{"formula": "AlSr₂O₄", "sg": "I4/mmm", "case": "(100) slab, t_film = 9.4 Å", "xc": "SG4", "density of states within about 0.2 eV of the Fermi level [states/eV per atom]": 0.942}